Computed values

Formula & System & Method & Remark & Result \\
\hline
amorphous InGaZnO4 quenched at 270 K/ps & O atom (neighbours Ga at 1.84 Å (which has 4 O), Zn at 1.94 Å (4 O), In at 2.06 Å (3 O); 2.83 Å from the defect) at an O vacancy holding one H (charge 0; as H on metal; the missing O was bonded to 2 In and 2 Zn; nearest metals Zn at 1.9 Å, In at 2.0 Å, In at 2.5 Å, Zn at 2.8 Å and In at 3.5 Å) & LAK on r2SCAN geometries & a learned potential made the glass; this form is never the stable one in HSE06 & net s spin on the atom (in its PAW sphere) 0.006 electrons; net p spin on the atom (in its PAW sphere) 0.072 electrons \\
amorphous InGaZnO_x (In/Ga/Zn molar ratio 5/1/3) & In atom (neighbours O at 2.01, 2.11, 2.15, 2.20 and 2.28 Å; nearest metal In at 3.30 Å; 4.87 Å from the defect) at an O vacancy (charge +1; the missing O was bonded to 2 In, 1 Ga and 1 Zn; nearest metals In at 2.1 Å, Zn at 2.3 Å, In at 2.6 Å, In at 3.2 Å and Ga at 3.2 Å) & LAK on r2SCAN geometries & a learned potential made the glass; it may ionize in a larger cell; this form is never the stable one in HSE06 & net s spin on the atom (in its PAW sphere) 0.003 electrons; net p spin on the atom (in its PAW sphere) 0.002 electrons; net d spin on the atom (in its PAW sphere) 0.001 electrons \\
amorphous In-Zn oxide (In:Zn = 1:5) & Zn atom (neighbours O at 1.91, 1.95 and 2.02 Å; nearest metal Zn at 2.66 Å; 2.32 Å from the defect) at an O vacancy (charge +1; the missing O was bonded to 1 In and 3 Zn; nearest metals Zn at 1.3 Å, Zn at 1.7 Å, Zn at 2.3 Å, In at 2.6 Å and Zn at 3.3 Å) & DFT (r2SCAN) & a learned potential made the glass; it may ionize in a larger cell; this form is never the stable one in HSE06 & net s spin on the atom (in its PAW sphere) 0.002 electrons; net p spin on the atom (in its PAW sphere) 0.000 electrons; net d spin on the atom (in its PAW sphere) 0.006 electrons \\
amorphous In-Ga oxide (In:Ga = 1:2) & In atom (neighbours O at 2.08, 2.09, 2.13, 2.20, 2.25 and 2.55 Å; nearest metal Ga at 2.98 Å; 4.0 Å from the defect) at an O vacancy (charge +1; the missing O was bonded to 1 In and 3 Ga; nearest metals Ga at 2.1 Å, In at 2.1 Å, Ga at 2.2 Å, Ga at 2.4 Å and Ga at 3.2 Å) & LAK on r2SCAN geometries & a learned potential made the glass; it may ionize in a larger cell; this form is never the stable one in HSE06 & net s spin on the atom (in its PAW sphere) 0.002 electrons; net p spin on the atom (in its PAW sphere) 0.000 electrons; net d spin on the atom (in its PAW sphere) 0.000 electrons \\
amorphous InGaZnO_x (In/Ga/Zn molar ratio 1/4/1) & In atom (neighbours O at 2.03, 2.09, 2.10, 2.19 and 2.28 Å; nearest metal Zn at 3.12 Å; 4.41 Å from the defect) at an O vacancy holding two H (charge +1; as H2; the missing O was bonded to 3 Ga; nearest metals Ga at 1.9 Å, Ga at 2.4 Å, Ga at 2.8 Å, Ga at 3.0 Å and Ga at 3.2 Å) & LAK on r2SCAN geometries & a learned potential made the glass; this form is never the stable one in HSE06 & net s spin on the atom (in its PAW sphere) 0.003 electrons; net p spin on the atom (in its PAW sphere) 0.002 electrons; net d spin on the atom (in its PAW sphere) 0.001 electrons \\
amorphous InGaZnO_x (In/Ga/Zn molar ratio 1/1/2) & O atom (neighbours Ga at 1.84 Å (which has 4 O), Zn at 1.94 Å (4 O), In at 2.06 Å (5 O); 2.62 Å from the defect) at an O vacancy (charge +1; the missing O was bonded to 1 In, 1 Ga and 2 Zn; nearest metals Zn at 2.2 Å, Ga at 2.3 Å, In at 2.5 Å, Zn at 2.7 Å and Zn at 2.9 Å) & HSE06 on r2SCAN geometries & a learned potential made the glass; this form is never the stable one in HSE06 & net s spin on the atom (in its PAW sphere) 0.008 electrons; net p spin on the atom (in its PAW sphere) 0.042 electrons \\
amorphous indium-zinc oxide (1:3 In:Zn) & Zn atom (neighbours O at 1.98, 2.02, 2.03 and 2.18 Å; nearest metal Zn at 2.92 Å; 2.1 Å from the defect) at an O vacancy (charge +1; the missing O was bonded to 4 Zn; nearest metals Zn at 1.9 Å, Zn at 2.1 Å, Zn at 2.3 Å, Zn at 2.4 Å and Zn at 3.4 Å) & DFT (r2SCAN) & a learned potential made the glass; the structure isn't a minimum in HSE06; it may ionize in a larger cell; this form is never the stable one in HSE06 & net s spin on the atom (in its PAW sphere) 0.011 electrons; net p spin on the atom (in its PAW sphere) 0.012 electrons; net d spin on the atom (in its PAW sphere) 0.008 electrons \\
amorphous Ga-Zn oxide (Ga:Zn = 1:5) & Ga atom (neighbours O at 1.85, 1.86 and 1.88 Å; nearest metal Zn at 2.89 Å; 1.75 Å from the defect) with the most spin in its sphere at an O vacancy holding one H (charge 0; as H on metal; the missing O was bonded to 1 Ga and 3 Zn; nearest metals Ga at 1.7 Å, Zn at 2.1 Å, Zn at 2.1 Å, Zn at 2.5 Å and Ga at 3.2 Å) & DFT (r2SCAN) & a learned potential made the glass; this form is never the stable one in HSE06 & net s spin on the atom (in its PAW sphere) 0.112 electrons; net p spin on the atom (in its PAW sphere) 0.117 electrons; net d spin on the atom (in its PAW sphere) 0.004 electrons \\
non-crystalline Ga2O3 & Ga atom (neighbours O at 1.94, 1.96, 1.97, 2.02 and 2.24 Å; H at 1.65 Å; nearest metal Ga at 2.94 Å; 1.65 Å from the defect) at an O vacancy holding one H (charge 0; as H on metal; the missing O was bonded to 3 Ga; nearest metals Ga at 1.7 Å, Ga at 1.8 Å, Ga at 1.9 Å, Ga at 3.3 Å and Ga at 3.3 Å) & HSE06 on r2SCAN geometries & a learned potential made the glass; this form is never the stable one in HSE06 & net s spin on the atom (in its PAW sphere) 0.029 electrons; net p spin on the atom (in its PAW sphere) 0.027 electrons; net d spin on the atom (in its PAW sphere) 0.007 electrons \\
amorphous gallium-zinc oxide (2:1 Ga:Zn) & Ga atom (neighbours O at 1.80, 1.81, 1.87 and 1.95 Å; nearest metal Ga at 3.10 Å; 3.39 Å from the defect) at interstitial H (charge 0; as H on metal; nearest metals Zn at 1.7 Å, Zn at 2.8 Å, Ga at 3.2 Å, Ga at 3.3 Å and Ga at 3.4 Å) & HSE06 on r2SCAN geometries & a learned potential made the glass; this form is never the stable one in HSE06 & net s spin on the atom (in its PAW sphere) 0.000 electrons; net p spin on the atom (in its PAW sphere) -0.001 electrons; net d spin on the atom (in its PAW sphere) 0.000 electrons \\
amorphous indium-gallium oxide (1:5 In:Ga) & In atom (neighbours O at 2.08, 2.10, 2.15, 2.23 and 2.25 Å; nearest metal Ga at 3.08 Å; 3.14 Å from the defect) at interstitial H (charge 0; as H on metal; nearest metals Ga at 2.2 Å, Ga at 2.9 Å, In at 3.1 Å, Ga at 3.3 Å and Ga at 3.3 Å) & DFT (r2SCAN) & a learned potential made the glass; the structure isn't a minimum in HSE06; this form is never the stable one in HSE06 & net s spin on the atom (in its PAW sphere) -0.001 electrons; net p spin on the atom (in its PAW sphere) -0.001 electrons; net d spin on the atom (in its PAW sphere) 0.000 electrons \\
amorphous In-Zn oxide (In:Zn = 1:2) & Zn atom (neighbours O at 1.93, 1.97 and 1.99 Å; nearest metal Zn at 2.85 Å; 1.74 Å from the defect) with the most spin in its sphere at an O vacancy (charge +1; the missing O was bonded to 2 In and 1 Zn; nearest metals Zn at 1.7 Å, In at 2.1 Å, In at 2.1 Å, Zn at 2.9 Å and Zn at 3.2 Å) & HSE06 on r2SCAN geometries & a learned potential made the glass; this form is never the stable one in HSE06 & net s spin on the atom (in its PAW sphere) 0.036 electrons; net p spin on the atom (in its PAW sphere) 0.040 electrons; net d spin on the atom (in its PAW sphere) 0.004 electrons \\
amorphous InGaZnO_x (In/Ga/Zn molar ratio 3/1/1) & O atom (neighbours Ga at 1.89 Å (which has 5 O), Ga at 1.93 Å (5 O), In at 2.33 Å (4 O), In at 2.35 Å (6 O); 3.44 Å from the defect) at an O vacancy (charge +1; the missing O was bonded to 4 In; nearest metals In at 2.2 Å, In at 2.2 Å, In at 2.3 Å, In at 2.3 Å and Ga at 3.8 Å) & HSE06 on r2SCAN geometries & a learned potential made the glass; it may ionize in a larger cell; this form is never the stable one in HSE06 & net s spin on the atom (in its PAW sphere) 0.005 electrons; net p spin on the atom (in its PAW sphere) 0.032 electrons \\
amorphous In-Ga-Zn oxide (In:Ga:Zn = 1:2:1) & O atom (neighbours Ga at 1.86 Å (which has 3 O), Ga at 1.96 Å (4 O), In at 2.17 Å (6 O), Zn at 2.34 Å (5 O); 3.02 Å from the defect) at an O vacancy (charge +1; the missing O was bonded to 1 In, 2 Ga and 1 Zn; nearest metals Ga at 1.8 Å, Zn at 2.3 Å, Ga at 2.4 Å, In at 2.5 Å and Ga at 3.6 Å) & HSE06 on r2SCAN geometries & a learned potential made the glass; this form is never the stable one in HSE06 & net s spin on the atom (in its PAW sphere) 0.005 electrons; net p spin on the atom (in its PAW sphere) 0.054 electrons \\
amorphous InGaZnO_x (In/Ga/Zn molar ratio 4/1/1) & In atom (neighbours O at 2.09, 2.10, 2.12, 2.17 and 2.33 Å; nearest metal Ga at 3.14 Å; 2.46 Å from the defect) at an O vacancy (charge +1; the missing O was bonded to 3 In and 2 Zn; nearest metals In at 2.4 Å, Zn at 2.4 Å, In at 2.5 Å, Zn at 2.5 Å and In at 2.6 Å) & DFT (r2SCAN) & a learned potential made the glass; it may ionize in a larger cell; this form is never the stable one in HSE06 & net s spin on the atom (in its PAW sphere) 0.006 electrons; net p spin on the atom (in its PAW sphere) 0.001 electrons; net d spin on the atom (in its PAW sphere) 0.001 electrons \\
amorphous gallium-zinc oxide (5:1 Ga:Zn) & Ga atom (neighbours O at 1.83, 1.87, 1.90 and 1.91 Å; nearest metal Ga at 2.91 Å; 1.85 Å from the defect) at an O vacancy (charge +1; the missing O was bonded to 3 Ga; nearest metals Ga at 1.7 Å, Ga at 1.9 Å, Ga at 2.1 Å, Ga at 2.8 Å and Zn at 3.1 Å) & HSE06 on r2SCAN geometries & a learned potential made the glass; this form is never the stable one in HSE06 & net s spin on the atom (in its PAW sphere) 0.012 electrons; net p spin on the atom (in its PAW sphere) 0.021 electrons; net d spin on the atom (in its PAW sphere) 0.014 electrons \\
amorphous InGaZnO_x (In/Ga/Zn molar ratio 1/3/6) & O atom (neighbours Zn at 1.94 Å (which has 4 O), Zn at 2.00 Å (4 O), Zn at 2.02 Å (4 O), Zn at 2.15 Å (5 O); 2.38 Å from the defect) with the most spin in its sphere at interstitial H (charge 0; as H on metal; nearest metals Zn at 1.7 Å, Zn at 1.7 Å, Zn at 2.6 Å, Zn at 3.3 Å and Ga at 3.4 Å) & HSE06 on r2SCAN geometries & a learned potential made the glass; the structure isn't a minimum in HSE06; this form is never the stable one in HSE06 & net s spin on the atom (in its PAW sphere) 0.007 electrons; net p spin on the atom (in its PAW sphere) 0.346 electrons \\
amorphous In-Ga-Zn oxide (In:Ga:Zn = 5:1:6) & In atom (neighbours O at 2.09, 2.15, 2.15, 2.16 and 2.24 Å; nearest metal Zn at 2.99 Å; 5.34 Å from the defect) at an O vacancy (charge +1; the missing O was bonded to 3 In and 1 Zn; nearest metals Zn at 1.8 Å, In at 2.3 Å, In at 2.5 Å, In at 2.8 Å and In at 2.9 Å) & DFT (r2SCAN) & a learned potential made the glass; it may ionize in a larger cell; this form is never the stable one in HSE06 & net s spin on the atom (in its PAW sphere) 0.004 electrons; net p spin on the atom (in its PAW sphere) 0.002 electrons; net d spin on the atom (in its PAW sphere) 0.001 electrons \\